{"formula": "diamond cubic Si", "sg": "Fd-3m, No. 227", "case": "Fe on a lattice site, charge +1, spin 3/2, about Cs symmetry, nucleus: Si with 3 Si at 2.35 Å and 1 Fe at 2.43 Å, 2.43 Å from the atom with the most spin", "xc": "PBEsol on HSE06 geometries", "remark": "not fully relaxed; another electronic state than HSE06's; may be spin-contaminated; not a gapped ground state in this method; sensitive to the k-mesh; rough, as it's sensitive to the k-mesh; the isotropic part lacks core polarization", "isotropic hyperfine interaction with the ²⁹Si nucleus [MHz]": 12.3, "²⁹Si anisotropic hyperfine parameter b (with A∥ = a + 2b) [MHz]": 1.76}
{"formula": "4H-SiC", "case": "defect pair of a H interstitial and P on the Si site, 4H polytype, charge +1, spin 1/2, on the hexagonal site of Si, about C3v symmetry, nucleus: Si with 4 C at 1.86 to 1.93 Å, 2.65 Å from the atom with the most spin, mean of 3 alike", "xc": "DD-PBE0 on HSE06 geometries", "remark": "this charge is never the stable one; the isotropic part lacks core polarization", "isotropic hyperfine interaction with the ²⁹Si nucleus [MHz]": -42.8, "²⁹Si anisotropic hyperfine parameter b (with A∥ = a + 2b) [MHz]": -1.14}
{"formula": "beta-Si3N4", "case": "defect pair of a H interstitial and a N vacancy, charge -3, spin 1/2, on the N site with 3 Si at a mean 1.74 Å, about Cs symmetry, nucleus: Si with 4 N at 1.71 to 1.75 Å, 5.01 Å from the atom with the most spin, mean of 2 alike", "xc": "DD-PBE0 on HSE06 geometries", "remark": "the isotropic part lacks core polarization", "isotropic hyperfine interaction with the ²⁹Si nucleus [MHz]": -60.5, "²⁹Si anisotropic hyperfine parameter b (with A∥ = a + 2b) [MHz]": -2.57}
{"formula": "α-quartz SiO2", "case": "Ag interstitial, charge +2, spin 1/2, about C2 symmetry, nucleus: Si with 4 O at 1.58 to 1.69 Å, 2.89 Å from the atom with the most spin, mean of 2 alike", "xc": "PBEsol on HSE06 geometries", "remark": "the isotropic part lacks core polarization", "isotropic hyperfine interaction with the ²⁹Si nucleus [MHz]": 5.11, "²⁹Si anisotropic hyperfine parameter b (with A∥ = a + 2b) [MHz]": 0.41}
{"formula": "zincblende Si0.5Ge0.5", "case": "Fe interstitial, an ordered alloy, charge 0, spin 1, about Td symmetry, nucleus: Si with 4 Ge at 2.40 Å, 6.05 Å from the atom with the most spin, mean of 12 alike", "xc": "r2SCAN on HSE06 geometries", "remark": "the isotropic part lacks core polarization", "isotropic hyperfine interaction with the ²⁹Si nucleus [MHz]": 0.66, "²⁹Si anisotropic hyperfine parameter b (with A∥ = a + 2b) [MHz]": 0.00}